| crystal | symmetry | case | method | remark | calculated smallest valence-to-conduction band gap at the same k-point [eV] | expt. |
|---|---|---|---|---|---|---|
| hafnium lead oxide HfPbO4 | Pmmm, #47 | - | r²SCAN+rVV10 | - | 0.761 | - |
| magnesium cadmium zinc oxide MgCd2Zn3O6 | P3m1, #156 | - | DFT-HSE06 | - | 1.500 | - |
| LuLiC2O6 | R-3, #148 | +2.4% strain applied along the [0001] axis | DFT-r2SCAN | - | 5.659 | - |
| sodium indium gallium iodide NaIn2GaI4 | P2/m, #10 | under uniaxial strain of +1.5% in the [001] direction, other dimensions fixed | DFT-HSE06 | - | 1.980 | - |
| potassium lead iridium hydride KPbIrH6 | P3m1, #156 | - | TASK | - | 3.174 | - |
| famatinite-type Cu3AsSe4 | - | +4.5% [110]/[001] shear strain | DFT-HSE06 | doubtful | 0.340 | unstrained Cu3AsSe4 (I-42m): band gap = 0.88 eV (298 K) |
| Zn2STe | P3m1, #156 | - | DFT (LDA) | - | 0.165 | - |
| magnesium cadmium telluride MgCdTe2 | P-4m2, #115 | - | DFT (LDA) | - | 1.203 | - |
| GaBP2 | P-4m2 | -1.6% uniaxial strain along [100] | EV93 | - | 0.866 | - |
| TiHfN2O | I4mm, #107 | biaxial ε_∥ = -1.6%, (110) plane | mTASK | - | 1.971 | - |
| AgNa3Br3I | Cm, #8 | - | RS-DDH | - | 5.660 | - |
| Al2In5As4P3 | R3m, #160 | - | DFT-HSE06 | - | 1.048 | - |